At the PBEsol level, monoclinic FeAsS [P2_1/c, #14] shows a shortest distance from As to its first shell of neighbours of 2.352 Å and a longest distance from As to its first shell of neighbours of 2.388 Å.
According to PBEsol, orthorhombic intermetallic TiAl [Cmmm, #65] (lattice parameters set to MoAl values) has a lowest optical phonon at the zone centre (negative if imaginary) of 129.1 cm⁻¹.
At the PET-OMAD-S (machine-learned potential) level, tetragonal strontium hafnium titanium oxide Sr3HfTiO7 [I4mm, #107] (+1% isotropic strain within the (110) plane) shows an energy relative to the unstrained cell of 2.274 meV/atom and a mean in-plane stress, positive in tension of 2.618 GPa.
According to MACE-MPA-0 (machine-learned potential), antiperovskite Sc3BIn [Pm-3m] has a shear modulus (Hill average) of 50.93 GPa, a Young's modulus (Hill average) of 122.5 GPa, an elastic constant C11 of 151.4 GPa, an elastic constant C12 of 27.55 GPa, an elastic constant C44 of 44.68 GPa and a Poisson's ratio (Hill average) of 0.203.
At the GLLB-SC level, monoclinic Ag2CO3 (uniaxial [010] strain of -2.4%) shows a calculated smallest direct gap of 2.148 eV.
At the r²SCAN level, monoclinic In2AlGaP3As [Cm, #8] shows a lattice constant a of 13.41 Å, a lattice constant b of 4.038 Å, a lattice constant c of 7.049 Å, a density of 4.366 g/cm³, a mean distance to the nearest neighbour of 2.431 Å and a β of the conventional cell of 99.94 °.
At the PBE level, monoclinic lithium silver aluminum oxide LiAg3Al4O8 [C2, #5] shows a mean electron mass of 0.44 m_e.
At the AM05 level, trigonal Ga2InNSb2 [P3m1, #156] shows a density of states within about 0.2 eV of the Fermi level of 0.264 states/eV per atom.
According to PBE, rock-salt HfN [Fm-3m] has a density of 13.64 g/cm³, a mean distance to the nearest neighbour of 2.271 Å, a lattice constant a of 4.543 Å and a mean distance from the Hf site to its 6 nearest neighbours of 2.271 Å. As measured, it has a density of 13.8 g/cm³ and a = 4.526 Å (cubic).
According to PBE, tetragonal tungsten vanadium oxide WVO4 [I-4m2, #119] (starting from the F222 structure) has a density of states within about 0.2 eV of the Fermi level of 0.514 states/eV per atom, a spin polarisation near the Fermi level of 77.23 %, a largest spin moment on one atom of 2.020 μB and an energy relative to the I-4m2 structure of 0.00 meV/atom.
At the PET-OMat-S+D3(BJ) (machine-learned potential) level, hexagonal ordered W0.25Mo0.75S2 [P-6m2, #187] (+2% equibiaxial strain in (0001), other strain components zero) shows an energy relative to the unstrained cell of 11.53 meV/atom and a mean in-plane stress, positive in tension of 5.111 GPa.
According to PET-OMat-S+D3(BJ) (machine-learned potential), epsilon-InSe has a bulk modulus of 29 GPa. When InSe (γ, R3m) is measured, the bulk modulus is 24 GPa (single crystal, single-crystal XRD).